Computed values

With r2SCAN+rVV10, we obtain for AgInTe2 (space group I-42d) a ρ_calc of 5.93 g/cm^3, an energy relative to competing phases of -20 meV per atom and an energy of cohesion of 3.03 eV/atom. Experimentally, it has a density of 6.08 g/cm³ (chalcopyrite) and a cohesive energy of 2.68 eV per atom (mass spectrometry). With r2SCAN+rVV10, we obtain for Ag2ZnBe3Al2Te8 (space group P-4, #81) a ρ_calc of 5.37 g/cm^3, an energy relative to competing phases of 25 meV per atom and an energy of cohesion of 3.36 eV/atom. Calculations on Li2Ta2Mo3Si2N10 (space group R3m, #160) with PBEsol yield a ρ_calc of 7.41 g/cm^3, an energy relative to competing phases of 114 meV per atom and a Fermi-level density of states of 0.33 per eV per atom. With r2SCAN, we obtain for Sc2GeO5 (space group C2/c, #15) a ρ_calc of 3.97 g/cm^3, an energy relative to competing phases of -7 meV per atom and an energy of cohesion of 6.39 eV/atom. Calculations on CrAu4Al (space group Pmmm, #47) with r2SCAN yield a ρ_calc of 14.44 g/cm^3, an energy relative to competing phases of 35 meV per atom, an energy of cohesion of 3.65 eV/atom and a Fermi-level density of states of 0.36 per eV per atom. Calculations on Ti19V4O48 (space group C2/m, #12) with r2SCAN+U yield a ρ_calc of 4.18 g/cm^3 and an energy relative to competing phases of 34 meV per atom. Calculations on Zr2Ru2C3 (space group C2/m, #12) with PBE0 yield a ρ_calc of 7.99 g/cm^3 and an energy relative to competing phases of 167 meV per atom. Calculations on ordered Sc0.5Al0.5N (space group Pna21, #33) with r2SCAN+rVV10 yield a ρ_calc of 3.44 g/cm^3, an energy relative to competing phases of 191 meV per atom and an energy of cohesion of 6.16 eV/atom. Calculations on Ag2CuAsO4 (space group P1, #1) with r2SCAN yield a ρ_calc of 6.44 g/cm^3, an energy relative to competing phases of 70 meV per atom and an energy of cohesion of 3.72 eV/atom. With LDA, we obtain for NaSn2As2 (space group R-3m) a ρ_calc of 5.56 g/cm^3, an energy relative to competing phases of -24 meV per atom and a Fermi-level density of states of 0.32 per eV per atom. With r2SCAN, we obtain for ScHf2Tl2N2 (space group P-3m1, #164) a ρ_calc of 11.80 g/cm^3, an energy relative to competing phases of 104 meV per atom, an energy of cohesion of 5.51 eV/atom and a Fermi-level density of states of 0.28 per eV per atom. With r2SCAN, we obtain for Li3La3W2O12 (space group Ia-3d) a ρ_calc of 6.56 g/cm^3, an energy relative to competing phases of -21 meV per atom and an energy of cohesion of 6.32 eV/atom.